Calculated properties

compound  symmetry  functional  result
MgAg2Ga3  Cmmm  DFT-r2SCAN  atomic volume 18 Å3/atom
DyAuSn  P63mc  DFT-r2SCAN  C11 164 GPa; C12 86.1 GPa; C13 45.0 GPa; C33 126 GPa; C44 55.6 GPa
Sc4In2O9  P-3c1  r²SCAN shifted to the HSE06 gap  energy at which direct absorption first reaches 1 per micrometre 5.57 eV; computed E_onset − Eg 0.14 eV; energy at which direct absorption first reaches 10 per micrometre 5.92 eV; α at 589 nm (direct transitions only) 0.00 per μm; theoretical maximum power conversion efficiency of a 0.5 μm thick solar cell from direct absorption 0.0 %
Rh₂PtGe₄  No. 12  DFT-r2SCAN  free-carrier plasma frequency 4.24 eV; rms band velocity at the Fermi level 5.82 ×10⁵ m/s; ρλ 16.9 ×10⁻¹⁶ Ω m²; min. plasma freq. 3.04 eV; largest intraband plasma frequency 5.14 eV; ρ0λ along the best axis 12.1 ×10⁻¹⁶ Ω m²
Cs₂Y₂US₆  No. 12  r²SCAN+rVV10  hole eff. mass (b direction) 38 mₑ
Ba₂Ac₂Mn₄O₁₁  No. 65  r²SCAN+U  ⟨q_Bader⟩(Ba) 1.58 e; ⟨q_Bader⟩(Mn) 1.76 e; ⟨q_Bader⟩(Ac) 2.26 e; ⟨q_Bader⟩(O) -1.34 e
MoCoGa  No. 216  DFT-r2SCAN  C11 333 GPa; C12 136 GPa; C44 97.6 GPa
MnGeAsO  No. 129  r²SCAN+rVV10  ⟨ε2^inter⟩ (800–2500 nm) 11